Calculated properties

Q: What does DFT-r2SCAN give for the Ta-Nb-Ir compound Ta2NbIr (P4/mmm)?
A: The density of electronic states g(E) within roughly 0.2 eV on either side of the Fermi level is 0.633 states/eV per atom and the average band velocity magnitude at E_F is 4.536 10⁵ m/s.

Q: What does r²SCAN+SOC give for ordered W0.625Mo0.375 (P-4m2) (remark: doubtful)?
A: The density of electronic states g(E) within roughly 0.2 eV on either side of the Fermi level is 0.392 states/eV per atom.

Task: estimate the DFT-HSE06 result for HfZr3P2 (I4mm).
Answer: density of electronic states g(E) within roughly 0.2 eV on either side of the Fermi level 0.447 states/eV per atom

Task: estimate the AM05 result for C15 NbCr2 (Fd-3m) (+1.6% uniaxial deformation along [001], cell otherwise fixed).
Answer: density of electronic states g(E) within roughly 0.2 eV on either side of the Fermi level 1.172 states/eV per atom, total energy per atom referenced to zero strain 3.336 meV per atom and uniaxial stress σ (positive in tension) 5.136 GPa

Q: What does DFT (LDA) give for tantalum germanide (TaGe) (Cmcm) (in the unit cell of HfGe)?
A: The density of electronic states g(E) within roughly 0.2 eV on either side of the Fermi level is 0.716 states/eV per atom.

Task: estimate the DFT-PBEsol result for the Ni-Cu compound Ni3Cu2 (R-3m) (under an applied pressure of 8 GPa).
Answer: density of electronic states g(E) within roughly 0.2 eV on either side of the Fermi level 1.124 states/eV per atom, spin polarisation of the electronic states near the Fermi level -58.17 % and largest single-site spin moment (m_max) 0.501 μB

Q: What does r²SCAN-L give for TaTiN (P4/nmm)?
A: The density of electronic states g(E) within roughly 0.2 eV on either side of the Fermi level is 0.832 states/eV per atom.

Task: estimate the DFT-PBEsol result for titanium silicide (Ti2Si) (I4/mcm).
Answer: density of electronic states g(E) within roughly 0.2 eV on either side of the Fermi level 0.510 states/eV per atom

Q: What does WC give for CsAuF5 (C2/m)?
A: The density of electronic states g(E) within roughly 0.2 eV on either side of the Fermi level is 0.059 states/eV per atom.

Q: What does DFT (LDA) give for the Cd-Cu compound Cd4Cu (I4/mmm)?
A: The density of electronic states g(E) within roughly 0.2 eV on either side of the Fermi level is 0.352 states/eV per atom.

Q: What does BLYP give for the La-Ta-Nb-Au compound La2TaNb3Au4 (C222) (in the unit cell of La2TaNb3Ir4)?
A: The density of electronic states g(E) within roughly 0.2 eV on either side of the Fermi level is 1.373 states/eV per atom.

Q: What does revTPSS give for layered LiMoO2 (R-3m) (at 4 GPa)?
A: The density of electronic states g(E) within roughly 0.2 eV on either side of the Fermi level is 0.242 states/eV per atom and the average band velocity magnitude at E_F is 6.543 10⁵ m/s.

Task: estimate the vdW-DF-cx result for Sr2MoWO6 (P-1).
Answer: density of electronic states g(E) within roughly 0.2 eV on either side of the Fermi level 0.380 states/eV per atom

Q: What does SG4 give for tantalum hafnium carbide (Ta2HfC3) (Immm)?
A: The density of electronic states g(E) within roughly 0.2 eV on either side of the Fermi level is 0.273 states/eV per atom.

Q: What does DFT-PBEsol give for the Mg-In compound Mg2In (Pmmn)?
A: The density of electronic states g(E) within roughly 0.2 eV on either side of the Fermi level is 0.368 states/eV per atom, the Drude plasma energy ħω_p averaged over directions is 6.681 eV and the bulk resistivity × MFP, directional mean is 12.78 10⁻¹⁶ Ω m².

Q: What does optB86b-vdW give for the Ti-Ir-Cu compound TiIrCu (Cmcm)?
A: The density of electronic states g(E) within roughly 0.2 eV on either side of the Fermi level is 0.419 states/eV per atom.

Q: What does OFR2 give for the Ti-Nb-V-W compound TiNbVW (F-43m) (under an applied pressure of 3 GPa)?
A: The density of electronic states g(E) within roughly 0.2 eV on either side of the Fermi level is 1.634 states/eV per atom and the average band velocity magnitude at E_F is 3.831 10⁵ m/s.

Task: estimate the DFT-r2SCAN result for the Ti-Mo-Ru compound Ti3MoRu2 (P4/mmm) (in the unit cell of Zr3MoRu2).
Answer: density of electronic states g(E) within roughly 0.2 eV on either side of the Fermi level 0.796 states/eV per atom

Task: estimate the DFT-HSE06 result for the Cd-Ag-Zn compound Cd2AgZn (P4mm) (in the unit cell of Au2AgZn).
Answer: density of electronic states g(E) within roughly 0.2 eV on either side of the Fermi level 0.170 states/eV per atom

Q: What does PBEsol+SOC give for the Hf-Ru-Cd compound Hf3RuCd2 (P4/mmm)?
A: The density of electronic states g(E) within roughly 0.2 eV on either side of the Fermi level is 0.728 states/eV per atom.

Q: What does DFT-HSE06 give for MoSi2-type Ti2Zn?
A: The density of electronic states g(E) within roughly 0.2 eV on either side of the Fermi level is 0.577 states/eV per atom and the average band velocity magnitude at E_F is 4.068 10⁵ m/s.

Task: estimate the r²SCAN-L result for scandium tin nitride (Sc6Sn2N) (P-3m1).
Answer: density of electronic states g(E) within roughly 0.2 eV on either side of the Fermi level 1.275 states/eV per atom

Task: estimate the SCAN result for iridium tungsten oxide (IrWO5) (Amm2).
Answer: density of electronic states g(E) within roughly 0.2 eV on either side of the Fermi level 0.231 states/eV per atom

Task: estimate the DFT-PBEsol result for HfVSe4 (P2/m).
Answer: density of electronic states g(E) within roughly 0.2 eV on either side of the Fermi level 0.487 states/eV per atom, spin polarisation of the electronic states near the Fermi level 75.36 % and largest single-site spin moment (m_max) 1.529 μB